DFT results

According to GGA-PBEsol, tetragonal Ti₂MnPt₂CuSn₂ (P4̄m2) has a lowest optical-branch frequency at the BZ center (negative for an imaginary mode) of 63.60 cm-1.
According to SG4, Rb2AuCuSe2 (C2/m) has a lowest optical-branch frequency at the BZ center (negative for an imaginary mode) of 24.79 cm-1.
According to SevenNet-0 (machine-learned potential), monoclinic Li₂YScS₄ (P2/m) has a lowest optical-branch frequency at the BZ center (negative for an imaginary mode) of 84.33 cm-1.
At the SevenNet-0 (machine-learned potential) level, monoclinic Ca₃CoC₄ (C2/m) (remark: doubtful: it relaxed to a cell whose proportions differ from the given one's by over 8%) shows a lowest optical-branch frequency at the BZ center (negative for an imaginary mode) of 71.94 cm-1.
According to PET-OMat-S (machine-learned potential), RuPtAl2 (P4/mmm) has a lowest optical-branch frequency at the BZ center (negative for an imaginary mode) of 131.2 cm-1.
According to GGA-PBEsol, rhombohedral CoSnCl₆ (R3̄) has a lowest optical-branch frequency at the BZ center (negative for an imaginary mode) of 86.49 cm-1.
At the GGA-PBEsol level, IrCo2 (Fd-3m) shows a lowest optical-branch frequency at the BZ center (negative for an imaginary mode) of 106.5 cm-1.
According to PET-OMat-S (machine-learned potential), U2RhCd8 (P4/mmm) has a lowest optical-branch frequency at the BZ center (negative for an imaginary mode) of -60.79 cm-1.
According to r2SCAN meta-GGA, CaCdC2O6 (R-3) (on the lattice of CaMgC2O6) has a lowest optical-branch frequency at the BZ center (negative for an imaginary mode) of -43.65 cm-1, a mean clamped-ion dielectric constant of 2.957, a long-wavelength index of refraction (isotropic average) of 1.720 and a ne − no of -0.197.
At the PET-MAD-S 1.6 (machine-learned potential) level, tetragonal NaAlSe₂ (I4̄2d) shows a lowest optical-branch frequency at the BZ center (negative for an imaginary mode) of 61.57 cm-1.
According to GGA-PBEsol, AlGa (R-3m) has a lowest optical-branch frequency at the BZ center (negative for an imaginary mode) of 92.95 cm-1.
At the PET-OMat-S (machine-learned potential) level, tetragonal V₈Cr (I4/mmm) shows a lowest optical-branch frequency at the BZ center (negative for an imaginary mode) of 146.0 cm-1.
According to GGA-PBEsol, orthorhombic CsMgZn₃As₃ (Pmm2) has a lowest optical-branch frequency at the BZ center (negative for an imaginary mode) of -31.07 cm-1, a strong-absorption edge at α = 10 × 10⁴ cm⁻¹ of 1.927 eV, a R(589 nm) of 40.99 %, a real part of the complex refractive index at 589 nm of 4.435, an extinction coefficient κ (λ = 589 nm) of 0.725 and a real part of the complex refractive index at 193 nm of 0.894.
According to SevenNet-0 (machine-learned potential), tetragonal ScAu₂Ga₇ (I4/mmm) has a lowest optical-branch frequency at the BZ center (negative for an imaginary mode) of 36.83 cm-1.
According to GFN1-xTB (tight binding), rhombohedral NbCo₃Si₄ (R3) has a lowest optical-branch frequency at the BZ center (negative for an imaginary mode) of 89.01 cm-1.
At the GGA-PBEsol level, SrPtO3 (P6322) shows a lowest optical-branch frequency at the BZ center (negative for an imaginary mode) of 58.49 cm-1, a mean clamped-ion dielectric constant of 4.619, a long-wavelength index of refraction (isotropic average) of 2.149 and a ne − no of 0.593.